RPBE-D3//r²SCAN+rVV10 run on N2H4 adsorbed on hydroxylated α-Al2O3(0001), with 15.3 bridging OH per nm², coverage 0.73 per nm², intact (remark: not checked against measurements) finished: adsorption energy (negative if bound) = -0.63 eV
transition-state theory on optB88-vdW//r²SCAN+rVV10 run on Si(110):H with one Si–H bond per top-layer atom, GeH4 adsorbed, 1.25 nm² cell (remark: not checked against measurements) finished: log10 of the rate constant of molecular desorption in s⁻¹ (150 °C) = 12.4, log10 of the rate constant of molecular desorption in s⁻¹ (250 °C) = 12.6, log10 of the rate constant of molecular desorption in s⁻¹ (350 °C) = 12.8, log10 of the rate constant of molecular desorption in s⁻¹ (450 °C) = 12.8
r²SCAN+rVV10 + harmonic transition-state theory on rescaled r²SCAN geometries and vibrations run on wolfram (Im-3m), P hopping between interstitial positions, under 1 bar each of PH3 and H2, as if the solution stayed dilute and no compound formed (remark: not checked against measurements; the barrier differs much at the rougher settings that chose the path) finished: log10 of the permeability in atoms/(m s) (100 °C) = -60.0, log10 of the permeability in atoms/(m s) (400 °C) = -23.4, log10 of the permeability in atoms/(m s) (800 °C) = -6.2
PBE0-D3(BJ)//ωB97X-D3(BJ) run on dissociative attachment process e + WSF → S + WF⁻ in the gas phase (remark: not checked against measurements) finished: thermochemical threshold energy at 0 K = 4.57 eV
optB88-vdW//rev-vdW-DF2 run on CO2 adsorbed on the N termination of epsilon-TaN(10-11) (remark: the same calculation in rev-vdW-DF2 missed its lab check on binding energies) finished: harmonic free energy of adsorption at 10 Pa (200 °C) = -1.40 eV, harmonic free energy of adsorption at 10 Pa (300 °C) = -1.14 eV, harmonic free energy of adsorption at 10 Pa (400 °C) = -0.89 eV
ωB97M-V//ωB97X-D3(BJ) run on gas-phase dissociative electron attachment e⁻ + RuCpCl(CO) → RuCl(CO) + Cp⁻ (remark: not checked against measurements; a ground state's spin is unsure) finished: thermochemical threshold energy at 0 K = 2.26 eV
r²SCAN+rVV10 run on silicon-rich amorphous SiN:H containing 13 at.% hydrogen (modeled as Si52N56H16), reaction Si-Si + H2O → Si-OH + H-Si of one molecule with one Si-Si bond, at one 2.6 Å bond picked for a low transition state, with the attacked Si bonded to 2 N and 2 Si, and the leaving Si to 1 N and 3 Si at angles of 109°, 112° and 126° to the bond, at the transition state (remark: the glass is a bond-switching model) finished: Bader charge of the attacked Si = 2.10 e, Bader charge of the leaving Si = 0.97 e, Bader charge of the molecule's O = -1.37 e, Bader charge of the transferred H = 0.40 e
r²SCAN+rVV10//rev-vdW-DF2 run on CH3C(N)CH2O* + O* → CH3C(N)CHO* + OH* step on the (111) surface of Cu (remark: not checked against measurements) finished: reaction energy (each species adsorbed separately) = -0.31 eV
HSE06 on r²SCAN geometries run on AlN (P63mc), recoiling Al atom, wurtzite structure, bonded to 4 N, 192-atom cell at 0 K, kicked along [-0.7 1 -0.3 0.12], 50° from pointing at a bonded neighbour, on a line that passes 0.8 Å from the Al atom 3.0 Å ahead, one trajectory after a recoil of 39.1 eV (remark: not checked against measurements) finished: potential energy over the perfect crystal's (at the trajectory's highest frame) = 29.05 eV
transition-state theory on r²SCAN-D4//PBE0-D3(BJ) run on gas-phase reaction SnH3Me → SnH2 + CH4 (remark: not checked against measurements) finished: log10 of the high-pressure rate constant in s⁻¹ (200 °C) = -9.6, log10 of the high-pressure rate constant in s⁻¹ (300 °C) = -5.5, log10 of the high-pressure rate constant in s⁻¹ (400 °C) = -2.6
rev-vdW-DF2 run on the reaction CHOH* → HCO* + H* on Co/Si-terminated CoSi(100) (remark: not checked against measurements) finished: reaction energy (each species adsorbed separately) = -0.41 eV
DD-RSH-CAM + a hydrogenic model with r²SCAN's band mass run on IGZO (R3m), Zr_In (remark: less sure for a partly filled d or f shell; the host's gap may be too wide; this method missed its lab check) finished: transition level above valence band (+1/0) = 4.44 eV, transition level below conduction band (+1/0) = 0.03 eV
r2SCAN run on amorphous ternary oxide containing indium and zinc in a mole ratio of 1 to 5, In atom (neighbours O at 2.12, 2.17, 2.20 and 2.33 Å; H at 1.73 Å; nearest metal Zn at 3.02 Å; 1.73 Å from the defect) at an O vacancy holding one H (charge -1; as H on metal; the missing O was bonded to 3 In; nearest metals In at 2.1 Å, In at 2.1 Å, In at 2.3 Å, In at 3.5 Å and Zn at 3.5 Å) (remark: such values missed their lab check, which had only other elements; a learned potential made the glass; it may ionize in a larger cell; metals trap two of the electrons, and in HSE06 such forms are almost never as stable as charge +1) finished: quadrupole coupling C_Q of ¹¹⁵In = -337 MHz, field-gradient asymmetry η = 0.85
HSE06 run on wurtzite-structure ZnO with 4.17% cation-site occupancy by hafnium and 4.17% charge-compensating metal-site vacancies, stress-free, one quasi-random Zn44Hf2O48 cell (remark: this method missed its lab check) finished: calculated band gap (counting any defect levels) = 2.22 eV
r²SCAN+rVV10 run on one Au atom on substrate-free graphene with a V_6 hole (one C6 ring removed) and one F attached to each of its 6 rim atoms, where it lands finished: Bader charge of Au = -0.02 e, Hirshfeld moment of Au = 0.53 μB, net spin moment = 1 μB, shortest Au-C distance = 2.15 Å
rev-vdW-DF2 run on In in place of one Si atom in the top plane of the Si-terminated IrSi(011) surface, axes b < a < c (remark: this method missed its lab check on pure metals; reference state: a whole plane shifted sideways, so it may depend on the slab's size) finished: segregation energy (from the like site 4.5 Å deep, negative if this site is favored) = -1.40 eV
r2SCAN run on amorphous form of In2O3, O atom (neighbours In at 2.21 Å (which has 6 O), In at 2.28 Å (6 O), In at 2.30 Å (5 O), In at 2.32 Å (4 O); 2.46 Å from the defect) at an O vacancy holding one H (charge 0; as H on metal; the missing O was bonded to 3 In; nearest metals In at 1.6 Å, In at 2.1 Å, In at 2.4 Å, In at 3.1 Å and In at 3.8 Å) (remark: a learned potential made the glass; this form is never the stable one in HSE06) finished: net s spin on the atom (in its PAW sphere) = 0.005 electrons, net p spin on the atom (in its PAW sphere) = 0.055 electrons
ωB97M-V/SMD//B3LYP-D4 run on the aqueous cleavage of the Si-N bond of SiF3-N(SiH3)2 (a cluster model of silicon nitride) by water (helped by HF), 3 further explicit waters, etchant at 1 mol/L, associative path (remark: this method missed its lab check; a structure keeps a stray imaginary mode; ωB97M-V's Si-N barriers are far below those from measured etch rates) finished: gas-phase electronic part of the Gibbs energy barrier at 25 °C = 65.1 kJ/mol, continuum solvation part of the Gibbs energy barrier at 25 °C = 8.3 kJ/mol, zero-point part of the Gibbs energy barrier at 25 °C = -4.3 kJ/mol, thermal enthalpy part of the Gibbs energy barrier at 25 °C = -1.9 kJ/mol, entropic (-TΔS) part of the Gibbs energy barrier at 25 °C = 3.8 kJ/mol
CCSD(T)//ωB97X-D3(BJ) run on gas-phase ion-pair formation e⁻ + GaMeF → GaMe⁺ + F⁻ + e⁻ (remark: not checked against measurements) finished: thermochemical threshold energy at 0 K = 8.55 eV
DD-r²SCAN run on monoclinic HfO2 (P21/c), interstitial C, net spin 0 μB at charge +4 and 1 μB at charge +3, in a metastable form at charge +4 (remark: one charge is never the lowest (negative U); the host also self-traps holes; such values missed their lab check) finished: vertical emission energy if radiative (hole capture at charge +3) = 0.53 eV, vertical photoionization energy (hole release from charge +4) = 4.99 eV
scalar-relativistic r²SCAN run on isolated system of one neutral nitrogen atom and one neutral strontium atom, lowest electronic state found, positive if the Sr end is positive finished: dipole moment (1 Å apart) = 2.55 D, dipole moment (1.1 Å apart) = 2.92 D, dipole moment (1.2 Å apart) = 2.87 D, dipole moment (1.3 Å apart) = 3.37 D, dipole moment (1.4 Å apart) = 4.06 D, dipole moment (1.5 Å apart) = 4.91 D
optB88-vdW//r²SCAN+rVV10 run on model SiOCH: methylated a-SiO2, 2.8 Si-CH3 nm⁻², 1.4 OH nm⁻², tricarbonyl(2,3-dimethylbutadiene)ruthenium adsorbed on a full inhibitor layer of acetic acid (bound by AcOH + OH* → C2H3O2* + H2O; 0.7 per nm²), 1.45 nm² cell (remark: not checked against measurements; one patch of a glass that a learned potential made; the slab may have a lower form) finished: molecular adsorption energy (negative if bound) = -0.84 eV
B2GP-PLYP-D3(BJ)//ωB97X-D3(BJ) run on P(O)H + O⁻ channel of DEA to gaseous PO2H (remark: not checked against measurements) finished: thermochemical threshold energy at 0 K = 4.39 eV
scalar-relativistic r²SCAN run on isolated system of one neutral krypton atom and one neutral antimony atom, lowest electronic state found, classical scattering by the repulsive part of the potential, by centre-of-mass energy (remark: not checked against measurements) finished: momentum-transfer cross section (at 100 eV) = 5.37 Å², momentum-transfer cross section (at 300 eV) = 3.28 Å², momentum-transfer cross section (at 1000 eV) = 1.81 Å², momentum-transfer cross section (at 3000 eV) = 0.943 Å²